Computed values

Q: What does r2SCAN+rVV10 give for FC6H4NH2 adsorbed on clean molybdenum (110) surface (1.12 nm² of surface per supercell)?
A: The nearest-neighbour distance from the molecule's C to surface Mo is 2.16 angstrom, the nearest-neighbour distance from the molecule's N to surface Mo is 2.30 angstrom, the max. intramolecular C-C elongation (adsorbed vs. gas phase) is 6 % and the net Bader charge of the adsorbed molecule is -1.14 e.